Simulation summary

r2SCAN run on monoclinic Au2O2(SO4) (Pc) finished: elastic constant (C46) = 18.2 GPa